compound, symmetry, theory, remark, formation energy [eV per atom]
InCu₇O₄ (indium copper oxide), C2/m, r²SCAN, -, -0.46
GeHfSiV, Cm, TPSS, doubtful, -0.33